We ran PBEsol+D3(BJ) on LaInSe2 (space group Pm) and found that its density of states within about 0.4 eV of the Fermi level is 0.093 states/eV per atom.